Simulation summary

bixbyite-type Tm$_{2}$S$_{3}$ was studied in DFT-r2SCAN, where its rms vibrational amplitude of thulium along a single axis at T = 298 K equals 0.085 Å and its rms vibrational amplitude of sulfur along a single axis at T = 298 K equals 0.088 Å.

Holes in Ba2MgUO6 in Fm-3m was studied in HSE06 with spin–orbit coupling (remark: The holes are so heavy that they may hop rather than move in bands, which the calculation assumes), where its absolute Seebeck coefficient S(T = 900 K) at doping level N = 1e+18 cm⁻³ equals 854 μV/K, its absolute Seebeck coefficient S(T = 900 K) at doping level N = 1e+19 cm⁻³ equals 656 μV/K, its absolute Seebeck coefficient S(T = 900 K) at doping level N = 1e+20 cm⁻³ equals 457 μV/K and its absolute Seebeck coefficient S(T = 900 K) at doping level N = 1e+21 cm⁻³ equals 256 μV/K.

Within r2SCAN with spin–orbit coupling, electron transport in GeO in #29 is found to have a largest ratio of power factor to scattering time at 300 K with a thermopower of at least 100 μV/K in magnitude of 24 ×10¹⁰ W/(m K² s).

Electrons in Nb2PdS6 in C2/m was studied in r2SCAN with spin–orbit coupling (remark: The undoped crystal's own electrons and holes change the coefficient by 10 μV/K or more up to 10²¹ per cm³ at 300 K, up to 10²¹ at 600 K and up to 10²¹ at 900 K, and the second set's often at heavier doping and lower temperature too. Those values hang on the overlap, and on giving electrons and holes the same relaxation time. r2SCAN can close a real gap. HSE06 gives these bands a gap of 0.01 eV), where its absolute Seebeck coefficient S(T = 300 K) at doping level N = 1e+18 cm⁻³ equals -19 μV/K, its absolute Seebeck coefficient S(T = 300 K) at doping level N = 1e+19 cm⁻³ equals -19 μV/K, its absolute Seebeck coefficient S(T = 300 K) at doping level N = 1e+20 cm⁻³ equals -18 μV/K and its absolute Seebeck coefficient S(T = 300 K) at doping level N = 1e+21 cm⁻³ equals -8 μV/K.

Holes in Li(H$_{2}$SeO$_{3}$)(HSeO$_{3}$) in #7 was studied in HSE06 with spin–orbit coupling, where its largest ratio of power factor to scattering time at 300 K equals 8.4 ×10¹⁰ W/(m K² s), its largest ratio of power factor to scattering time at 600 K equals 13 ×10¹⁰ W/(m K² s) and its largest ratio of power factor to scattering time at 900 K equals 13 ×10¹⁰ W/(m K² s).

Within r2SCAN+rVV10, CuAsO$_{4}$ in #12 is found to have a Cu a-axis RMS displacement at 298 K of 0.100 Å, a √⟨u_b²⟩ of Cu at 298 K of 0.056 Å, a r.m.s. amplitude of thermal vibration of Cu along the c-axis at T = 298 K of 0.057 Å, an As a-axis RMS displacement at 298 K of 0.079 Å, a √⟨u_b²⟩ of As at 298 K of 0.050 Å and a r.m.s. amplitude of thermal vibration of As along the c-axis at T = 298 K of 0.060 Å.

Electron transport in Sr$_{6}$TeSe$_{3}$S$_{2}$ in #12 was studied in r2SCAN with spin–orbit coupling, where its absolute Seebeck coefficient S(T = 300 K) at doping level N = 1e+18 cm⁻³ equals -490 μV/K, its absolute Seebeck coefficient S(T = 300 K) at doping level N = 1e+19 cm⁻³ equals -295 μV/K, its absolute Seebeck coefficient S(T = 300 K) at doping level N = 1e+20 cm⁻³ equals -122 μV/K and its absolute Seebeck coefficient S(T = 300 K) at doping level N = 1e+21 cm⁻³ equals -26 μV/K.

Within DFT-r2SCAN, ZnPd2PtO6 in Cmmm (at 300 K) is found to have a cubic anharmonic force as a percentage of the harmonic force at classical thermal displacements of 13, a percentage contribution of four-phonon processes to the scattering of heat-carrying phonons of 10 and a tunnelling contribution as a percentage of thermal conductivity of 2.

Within DFT-r2SCAN, ScVO$_{4}$ in #63 is found to have a formation energy per atom of -3.12 eV atom⁻¹.

Zr2Pt2AlSb in I-42d was studied in r2SCAN with spin–orbit coupling (remark: The undoped crystal's own electrons and holes change the coefficient by 10 μV/K or more up to 10¹⁸ per cm³ at 900 K, and the second set's often at heavier doping and lower temperature too. Those values hang on the gap, and on giving electrons and holes the same relaxation time. HSE06 gives these bands a gap of 1.33 eV), where its intrinsic charge-carrier density (n$_{i}$, 600 K) equals 5.4e+15 cm^-3 and its intrinsic charge-carrier density (n$_{i}$, 900 K) equals 4.2e+17 cm^-3.

Co$_{2}$PdRhO$_{6}$ in #146 was studied in r2SCAN+U and HSE06, where its largest ω$_{LO}$ among the polar modes equals 638 cm-1.

Holes in vacancy-ordered layered perovskite Cs$_{3}$Bi$_{2}$Br$_{9}$ was studied in r2SCAN with spin–orbit coupling, where its absolute Seebeck coefficient S(T = 600 K) at doping level N = 1e+18 cm⁻³ equals 658 μV/K, its absolute Seebeck coefficient S(T = 600 K) at doping level N = 1e+19 cm⁻³ equals 460 μV/K, its absolute Seebeck coefficient S(T = 600 K) at doping level N = 1e+20 cm⁻³ equals 261 μV/K and its absolute Seebeck coefficient S(T = 600 K) at doping level N = 1e+21 cm⁻³ equals 61 μV/K.